Computed values

Task: estimate the r2SCAN result for rhombohedral LaCrAs₂(112̄0) (R3̄m, #166) (thickness t = 4.0 Å).
Answer: surface formation energy 0.96 J m-2

Task: estimate the PBEsol result for cubic Ca₆HfSe₈ (Fm3̄m, #225).
Answer: bulk modulus K 46 GPa

Task: estimate the MS-PBEl result for orthorhombic Y₂RhPt₅ (Pbam, #55).
Answer: density of electronic states g(E) within roughly 0.4 eV on either side of the Fermi level 0.737 states/eV per atom

Q: What does HSE12s give for monoclinic VCdI₄ (C2/m, #12)?
A: The net magnetic moment μ is 0.50 μB per atom.

Q: What does r2SCAN give for rhombohedral ordered Ga₀.₄Al₀.₆P₀.₂As₀.₈(112̄0) (R3m, #160) (thickness t = 4.0 Å)?
A: The IP is 5.82 eV.

Q: What does TM give for the (11-20) surface of MoCoNi (P3m1) (3.9 Å film)?
A: The net magnetic moment μ is 0.54 μB per atom.

Q: What does PBEsol give for a neutral gallium-on-aluminum antisite defect (Ga(Al)) (site 1 of 3) in trigonal ScGa₂Al₃N₆ (P3m1, #156) (36 atoms per supercell)?
A: The calculated largest eigenvalue gap in the neighborhood of the Fermi level is 2.822 eV and the calculated ε(lowest unoccupied) − ε(highest occupied) is 2.822 eV.

Task: estimate the LDA result for a sheet of stibnite Sb2S3 (Pnma) (2 layers).
Answer: hole conductivity effective mass (directional harmonic mean) 0.585 mₑ

Task: estimate the HSE06 result for the (001) surface of Nb8Pd (Fmmm) (6.9 Å film).
Answer: density of electronic states g(E) within roughly 0.2 eV on either side of the Fermi level 1.014 states/eV per atom

Task: estimate the HSE06 result for monoclinic CdSn₃At₈ (Pm, #6) (remark: doubtful: it includes the strain energy of another functional's geometry).
Answer: mixing energy relative to CdAt₂ and SnAt₂ in the R3̄m structure 5.980 meV/atom

Q: What does WC give for tantalum substituting for zinc (Ta(Zn)) in chalcopyrite ZnGeAs₂ (substitution level 1/8) (remark: doubtful: the moment doesn't fit the electron count, so bands are partly filled on this k-mesh)?
A: The total spin magnetic moment of the cell is 1.534 μB and the largest on-site spin moment is 0.838 μB.

Q: What does PBEsol give for monoclinic ScBi₃O₆(010) (P2₁/c, #14) (thickness t = 12.3 Å) (remark: doubtful: the cell isn't fully relaxed)?
A: The electron affinity χ is 3.17 eV.

Q: What does r2SCAN give for a neutral vacancy on the selenium sublattice (v(Se)) in a sheet of VSe₂H (48 atoms per supercell)?
A: The electron affinity χ is 4.84 eV.

Task: estimate the LDA result for neutral interstitial silicon (Siᵢ) in orthorhombic Zr₃Ni₄Si₄ (Immm, #71) (relative to the pure elements, supercell of 33 atoms) (remark: doubtful: it includes the strain energy of another functional's geometry).
Answer: defect formation enthalpy ΔHf 1.35 eV

Task: estimate the B3LYP result for sulfur substituting for oxygen (S(O)) (site 1 of 2) in orthorhombic Na₃Ca₂TaO₆ (Fddd, #70) (substitution level 1/12).
Answer: calculated largest eigenvalue gap in the neighborhood of the Fermi level 5.000 eV and calculated ε(lowest unoccupied) − ε(highest occupied) 5.000 eV

Task: estimate the TM result for sulfur substituting for oxygen (S(O)) (site 4 of 6) in monoclinic Ta₂GeO₆ (Cc, #9) (substitution level 1/24) (remark: doubtful: it includes the strain energy of another functional's geometry).
Answer: substitution energy E_sub 4.60 eV

Task: estimate the PBEsol result for tetragonal USbS(100) (P4/nmm, #129) (thickness t = 4.0 Å).
Answer: avg. NN distance rNN 2.733 angstrom, z_max − z_min of the slab's atomic positions 3.136 angstrom and min. internuclear distance 2.632 angstrom

Q: What does SCAN+rVV10 give for tetragonal CaNi₄Si₂ (P4₂/mnm, #136)?
A: The density of electronic states g(E) within roughly 0.4 eV on either side of the Fermi level is 0.537 states/eV per atom.

Task: estimate the r2SCAN+SOC result for cadmium substituting for zinc (Cd(Zn)) in monoclinic BaSr₂Zn (C2/m, #12) (substitution level 1/8).
Answer: density of electronic states g(E) within roughly 0.4 eV on either side of the Fermi level 0.971 states/eV per atom

Q: What does r2SCAN give for BaAg2Al (R-3m)?
A: The density of electronic states g(E) within roughly 0.2 eV on either side of the Fermi level is 0.517 states/eV per atom and the average Fermi velocity is 6.083 10⁵ m/s.

Task: estimate the r2SCAN+D3(BJ) result for a neutral vacancy on the silver sublattice (V(Ag)) in monoclinic Sr₃Ag₂Ga₇ (C2/m, #12) (relative to the pure elements, supercell of 36 atoms).
Answer: defect formation enthalpy ΔHf 0.55 eV

Q: What does PBEsol give for monoclinic Co₃CuNi (Cm, #8)?
A: The atomic volume is 10.6 Å³ per atom.

Task: estimate the SevenNet-0 (machine-learned potential) result for a neutral Rh-on-Mn antisite in HfMnIrRh (F-43m) (32-atom cell, from the pure elements).
Answer: defect formation enthalpy ΔHf -0.05 eV

Q: What does PBEsol give for monoclinic ordered Cd₀.₈Zn₀.₂S₀.₈Te₀.₂ (C2, #5)?
A: The CBM effective mass is 0.09 mₑ.

Task: estimate the MACE-MPA-0 (machine-learned potential) result for tetragonal Nb₃Ni₂ (I4/mmm, #139).
Answer: atomic volume 15.3 Å³ per atom

Task: estimate the r2SCAN result for a neutral hydrogen interstitial (Hᵢ) in tetragonal Ta₃W₂ (I4/mmm, #139) (25 atoms per supercell).
Answer: density of electronic states g(E) within roughly 0.4 eV on either side of the Fermi level 0.803 states/eV per atom

Task: estimate the r2SCAN result for N substituting for O (site 3 of 6) in Sc2ZnVO6 (P1) (1 in 18).
Answer: substitution energy E_sub 3.61 eV

Q: What does r2SCAN+SOC give for hexagonal Sr₈Cu₇Pd (P6̄m2, #187) (far configuration)?
A: The density of electronic states g(E) within roughly 0.4 eV on either side of the Fermi level is 0.567 states/eV per atom.

Task: estimate the r2SCAN result for monoclinic AuAlS₂ (P2/c, #13).
Answer: CBM effective mass 0.29 mₑ

Task: estimate the PBEsol result for tetragonal SrCuNiP₂ (I4̄m2, #119).
Answer: density of electronic states g(E) within roughly 0.4 eV on either side of the Fermi level 0.315 states/eV per atom

Task: estimate the MS-B86bl result for TaNbAu2 (Cmm2).
Answer: density of electronic states g(E) within roughly 0.2 eV on either side of the Fermi level 0.750 states/eV per atom and average Fermi velocity 4.809 10⁵ m/s

Task: estimate the HSE06+D3 result for rhombohedral HfSn₂Se₆ (R3̄, #148).
Answer: calculated E_gap 1.03 eV